First-principles data

Formula	Symmetry	Theory	Shear modulus (Hill average) [GPa]	Young's modulus (Hill average) [GPa]	Poisson's ratio (Hill average)	Longitudinal speed of sound in a polycrystal [km/s]	Transverse speed of sound in a polycrystal [km/s]	Elastic Debye temperature [K]
CuTlSSe	Pmm2	PET-MAD-S 1.6 (machine-learned potential)	19.68	53.43	0.357	3.668	1.728	201.1